First-principles data

| Formula | System | Functional | Remark | Result |
|---|---|---|---|---|
| amorphous SiO2 with 4.1 OH per 100 Å² of surface | reaction Ru(tmm)(CO)3 → Ru(tmm)(CO)2* + CO (Ru(tmm)(CO)3 = tricarbonyl(trimethylenemethane)ruthenium) at a full inhibitor layer of butyl(dimethylamino)dimethylsilane (bound by SiMe2(nBu)(NMe2) + H* → SiC6H15* + C2H7N; 2.1 per nm²), less one molecule per cell,, 1.45 nm² cell | r2SCAN+rVV10 | not checked against measurements; one patch of a glass that a learned potential made; the slab has a lower form | TS energy relative to separated reactants 1.15 eV; ΔE‡ (from the adsorbed state) 1.83 eV; E_TS(inhibited) − E_TS(uninhibited), each at its best site 0.12 eV; energy change of reaction from isolated reactants to adsorbed products 0.91 eV; ΔE_rxn (separated reactants → separated products) 1.08 eV |
| bare (0001) face of ruthenium | reaction Ru(PhEt)(Et-chd) → Ru(PhEt)* + Et-chd* (Ru(PhEt)(Et-chd) = (1-ethyl-1,4-cyclohexadiene)(ethylbenzene)ruthenium) at a full inhibitor layer of bis(dimethylamino)dimethylsilane (bound by SiMe2(NMe2)2 → SiC6H17N2* + ½ H2; 1.9 per nm²), less one molecule per cell,, 1.57 nm² cell | r2SCAN+rVV10 | not checked against measurements | TS energy relative to separated reactants -0.75 eV; ΔE‡ (from the adsorbed state) 0.85 eV; E_TS(inhibited) − E_TS(uninhibited), each at its best site 1.36 eV; energy change of reaction from isolated reactants to adsorbed products -1.73 eV |